Au<sub>3</sub>Gd<sub>3</sub>Sb<sub>4</sub> (#220) by r2SCAN+rVV10 -> nearest neighbours (Au–Sb) 2.79 Å, nearest neighbours (Gd–Au) 3.03 Å
NbP2 (C2/m) by r2SCAN -> nearest neighbours (P–P) 2.20 Å, nearest neighbours (Nb–P) 2.58 Å
ZrNF (#14) by r2SCAN -> nearest neighbours (Zr–N) 2.11 Å, nearest neighbours (Zr–F) 2.21 Å
ZnCa<sub>3</sub>ON<sub>2</sub> (#123) by r2SCAN -> nearest neighbours (Zn–N) 1.82 Å, nearest neighbours (Ca–O) 2.29 Å, nearest neighbours (Ca–N) 2.48 Å